Calculated properties

At the LDA level, a ZnSb2(001) slab (space group Pa-3, No. 205) (16.4 Å thick film) shows a mean distance to the nearest neighbour of 2.662 Å, a distance between the film's outermost nuclei of 15.04 Å and a shortest distance between two atoms of 2.622 Å.
At the vdW-DF2 level, a NiSi(010) slab (space group Pmmn, No. 59) (9.8 Å thick film) shows a surface energy of 1.09 J/m².
According to HSE06@PBE, TaBaSbO6 (space group P312, No. 149) has a calculated smallest direct gap of 4.516 eV.
At the PET-OMat-S (machine-learned potential) level, La2Pt3AuSnSi3 (space group P1) shows a shear modulus (Hill average) of 30.74 GPa, a Young's modulus (Hill average) of 84.41 GPa, a highest zone-centre vibration of the computed cell of 360.8 cm⁻¹ and an energy of mixing from La2Pt3AuSi4 and La2Pt3AuSn4 in the C2 structure of 30.14 meV/atom.
According to PBE, a Ta2BaO6(100) slab (space group Pbam, No. 55) (12.2 Å thick film) has an ionization potential of 5.85 eV.
According to optB88-vdW, a PdPtGeSi(100) slab (space group Pmn2_1, No. 31) (5.4 Å thick film) has a calculated band gap of 0.00 eV.
According to PBE, a neutral Mg vacancy defect in Ag2Mg (space group C2/m, No. 12) (36-atom host supercell) has a density of states within about 0.4 eV of the Fermi level of 0.325 states/eV per atom.
At the HSE06@PBE level, an ultrathin sheet of ordered GaTe0.5Se0.5 (space group P-3m1, No. 164) (3 layers thick) (remark: doubtful) shows an electron affinity of 3.87 eV.
At the LAK level, Sb on the Ti site in ordered Hf0.25Zr0.5Ti0.25O2 (space group I-4, No. 82) (1 out of 4) shows a calculated widest gap near the Fermi level of 2.651 eV and a calculated gap between filled and empty levels of 0.663 eV.
According to PBE, a Zr3CN2(010) slab (space group Immm, No. 71) (6.9 Å thick film) (remark: doubtful: it includes the strain energy of another functional's geometry) has a surface energy of 1.40 J/m².
At the LDA level, SnPbCa2O6 (space group C2/m, No. 12) (remark: doubtful: it includes the strain energy of another functional's geometry) shows an energy of formation of -2.30 eV per atom.
According to PET-MAD-S 1.6 (machine-learned potential), a C54 TiGe2(100) slab (3.7 Å thick film) has a surface energy of 1.43 J/m².